Calculated properties

We ran HSE06-D3(BJ)//r²SCAN+rVV10 with a CCSD(T) cluster correction on the etch step (*O)2SiF2 + HCl(g) → (*O)SiClF2 + *OH (HCl breaking the Si-O back bond; once the site has reacted with 1 HF) on α-cristobalite SiO2(101) with 4.9 NH2 per nm² (1.63 nm² cell) (remark: not checked against measurements; a proton is already shared or passed in the adsorbed state; the surface is metastable, as it has a lower form) and found that its reactant adsorption energy (negative if bound) is -0.51 eV. We ran HSE06 ΔSCF on r²SCAN geometries on a substitutional B impurity at the Mg site neighboring a substitutional Sc impurity at the Mg site in cubic MgO (space group Fm-3m, #225) (charge +2, atom: B with 3 O at 1.40 to 1.41 Å and 3 Mg at 2.43 to 2.44 Å, part of the defect) (remark: such values missed their lab check, which had only other elements) and found that its B 1s core-level binding energy shift relative to substitutional B on the Mg site in charge state +1 is 0.25 eV. When an O atom (bonded to H and C) of gaseous propionic acid (EtCOOH) (molecule in isolation) is calculated with all-electron r²SCAN ΔSCF on r²SCAN+rVV10 geometries, the O 1s BE shift from O with 2 bonded H neighbors in H<sub>2</sub>O vapor is 0.13 eV. When a substitutional Sc impurity at the Si site neighboring interstitial C in 4H-SiC (at a cubic (k) Si lattice site, total spin moment 0 μB in the -1 charge state and 1 μB in the -2 charge state) is calculated with HISS (remark: such values missed their lab check), the classical (Franck-Condon) emission energy for radiative electron capture at charge -1 is 0.11 eV, the Franck-Condon photoionization energy for electron release from charge -2 is 1.16 eV, the vertical transition energy for radiative hole capture, initial charge state -2 is 2.52 eV and the vertical valence-band-to-defect transition energy, initial charge -1 is 3.58 eV. When an O atom (neighbours Zn at 1.94 Å (which has 4 O), Ga at 1.99 Å (4 O), In at 2.10 Å (4 O), Zn at 2.11 Å (5 O); 2.41 Å from the defect) at an O vacancy (charge +2; the missing O was bonded to 1 In, 1 Ga and 1 Zn; nearest metals Zn at 2.5 Å, In at 2.8 Å, Ga at 2.9 Å, Ga at 3.2 Å and Zn at 3.3 Å) in non-crystalline In–Ga–Zn oxide with [In]:[Ga]:[Zn] = 1:2:1 (convolved with a 1 eV broadening function, energies calibrated on the observed peak of ZnO) is calculated with r²SCAN with a full core hole (remark: such values missed their lab check; a learned potential made the glass), the oxygen K-edge photoabsorption onset (defined by σ reaching 0.25 Mb) is 532.18 eV, the normalized first moment of the O K-edge XAS spectrum over 528–548 eV is 538.77 eV, the E<sub>peak</sub> (O K-edge XAS, peak 1 of 2) is 534.9 eV and the O K-edge NEXAFS peak energy (2nd peak out of 2) is 542.7 eV. We ran HSE06 on r²SCAN geometries on an O atom (bonded to 2 In and 2 Zn; 3.65 Å from the defect) at an O vacancy holding two H (charge 0; as two H on metals; the missing O was bonded to 3 In and 1 Ga; nearest metals Ga at 1.9 Å, In at 2.3 Å, In at 2.4 Å, In at 2.8 Å and Zn at 3.3 Å) in low-density a-InGaZnO<sub>4</sub> model with ρ = 5.53 g·cm⁻³ (remark: such values missed their lab check; a learned potential made the glass; includes a lasting rearrangement of the glass) and found that its ¹⁷O NMR quadrupolar coupling parameter C_Q is -2.11 MHz. When the recoil ejection of GaCl3 from the surface of (110)-oriented GaAs with 8.9 × 10¹⁴ chlorine atoms/cm² added to its bare surface (0.6829 eV center-of-mass recoil of GaCl<sub>3</sub> along the outward normal, with its Ga atom 1.78 Å below the highest atom and 1 Ga-Cl bond to the substrate, cell area 1.35 nm², T = 0 K, one trajectory) is calculated with r²SCAN molecular dynamics, the maximum restoring force on GaCl<sub>3</sub> is 0.46 eV/Å, the outward z-displacement of GaCl<sub>3</sub> at the point of maximum force is 0.570 angstrom, the off-normal angle of the GaCl<sub>3</sub> trajectory as it gets clear of the surface is 28 degrees, the E<sub>∥</sub> of GaCl<sub>3</sub> as it clears the surface is 0.02 eV, the rotation-vibration kinetic energy of the GaCl<sub>3</sub> fragment as it breaks free of the surface is 0.04 eV and the kinetic energy of the substrate when the GaCl<sub>3</sub> group clears the surface is 0.04 eV. We ran G0W0@ωB97X-D3(BJ)//ωB97X-D3(BJ) on gaseous BCl2(dmp) (name: dichloro(3-dimethylaminopropyl)borane) (remark: not checked against measurements) and found that its E<sub>B</sub> of occupied level 19 (numbered from the HOMO, degenerate levels grouped) is 21.6 eV, its E<sub>B</sub> of occupied level 20 (numbered from the HOMO, degenerate levels grouped) is 22.7 eV, its E<sub>B</sub> of occupied level 21 (numbered from the HOMO, degenerate levels grouped) is 23.8 eV, its E<sub>B</sub> of occupied level 22 (numbered from the HOMO, degenerate levels grouped) is 23.9 eV, its E<sub>B</sub> of occupied level 23 (numbered from the HOMO, degenerate levels grouped) is 24.9 eV and its E<sub>B</sub> of occupied level 24 (numbered from the HOMO, degenerate levels grouped) is 24.9 eV.